DFT results

Compound	Symmetry	System	Theory	Remark	Result
chalcopyrite copper indium diselenide	I-42d	uniaxial strain ε = -1.6% along [110]	DFT (PBEsol)	-	energy relative to the unstrained structure 1.208 meV per atom; σ (uniaxial, tension positive) -1.016 GPa
ordered In0.5Al0.5P	P3m1	[0001] axis strained by -2.25%, remaining dimensions unchanged	DFT (r2SCAN)	-	energy relative to the unstrained structure 6.189 meV per atom; σ (uniaxial, tension positive) -3.853 GPa
LaCu2Ga3	P6/mmm	-1.6% biaxial strain in the (10-10) plane	HISS	doubtful	energy relative to the unstrained structure 4.385 meV per atom
HfSeH2	R3m	-2.25% biaxial strain in the (0001) plane, other dimensions held	vdW-DF3-opt1	-	energy relative to the unstrained structure 12.77 meV per atom; mean biaxial stress (tension positive) -7.788 GPa
molybdenum dinitride	P63/mmc	uniaxial strain ε = -1.2% along [11-20]	DFT (r2SCAN)	-	energy relative to the unstrained structure 2.115 meV per atom; σ (uniaxial, tension positive) -5.718 GPa
Cu2ZnSiSe2Te2	Fmm2	uniaxial strain ε = +2% along [001]	LDA+U	-	energy relative to the unstrained structure 1.439 meV per atom; σ (uniaxial, tension positive) 1.057 GPa
zinc-blende indium antimonide	F-43m	(111)-plane biaxial strain: +1.5%	DFT (r2SCAN)	-	energy relative to the unstrained structure 4.174 meV per atom; mean biaxial stress (tension positive) 1.280 GPa
magnesium boron nitride	P4/mmm	(001)-plane biaxial strain: +1%	DFT (LDA)	-	energy relative to the unstrained structure 1.549 meV per atom; mean biaxial stress (tension positive) 2.895 GPa
Mg2Al2Te4Se	P-3m1	uniaxial strain ε = -0.5% along [1-100]	r²SCAN+rVV10	-	energy relative to the unstrained structure 0.146 meV per atom; σ (uniaxial, tension positive) -0.327 GPa
cadmium cyanamide	R-3m	biaxially strained by +1.6% in the (11-20) plane, cell otherwise fixed	DFT (PBEsol)	-	energy relative to the unstrained structure 5.305 meV per atom; mean biaxial stress (tension positive) 4.064 GPa
potassium aurate	Cmcm	(001)-plane biaxial strain: -0.75%	DFT (PBEsol)	-	energy relative to the unstrained structure 0.437 meV per atom; mean biaxial stress (tension positive) -0.489 GPa
Sr2PbO4-type cadmium stannate	-	(100)-plane biaxial strain: +1.2%	MACE-MPA-0 (machine-learned potential)	-	energy relative to the unstrained structure 2.484 meV per atom; mean biaxial stress (tension positive) 2.479 GPa